Computed values

| crystal | symmetry | functional | ΔH_f [eV/atom] |
|---|---|---|---|
| EuSc(BO3)2 | R-3 | DFT (r2SCAN) | -3.13 |
| intermetallic CrPd3 | I4/mmm | DFT (r2SCAN) | -0.15 |
| Cs4Rb3AgCl8 | C2/m | r²SCAN+rVV10 | -2.04 |
| C7H6N6O6 | P-1 | r²SCAN+rVV10 | -0.15 |
| intermetallic Ni5Cu7 | Cmmm | DFT (r2SCAN) | 0.04 |
| LaScRuO6 | P312 | DFT (r2SCAN) | -2.51 |
| molybdenum phosphide (Mo4P3) | Pnma | DFT (r2SCAN) | -0.59 |
| ordered K1.5Li0.5UTe3 | C2/m | r²SCAN+rVV10 | -1.19 |
| Ce3PrNd2N6 | C2/m | DFT (r2SCAN) | -1.65 |
| MnAu2Sn6 | Immm | DFT (r2SCAN) | -0.02 |
| potassium strontium neptunium fluoride (K2SrNpF8) | Pmmm | DFT (r2SCAN) | -3.77 |
| Li7OF5 | Cmcm | DFT (r2SCAN) | -2.85 |